First-principles data

Calculations on TaPtGe (P4/nmm) with PBEsol yield a DOS near E_F (about ±0.2 eV) of 0.662 states/eV per atom.

With PBE+D3(BJ), we obtain for In₂SeS (P6₃mc) a second-order elastic constant C13 of 12.98 GPa, a second-order elastic constant C33 of 37.14 GPa, a second-order elastic constant C44 of 8.78 GPa and a ν_VRH of 0.277.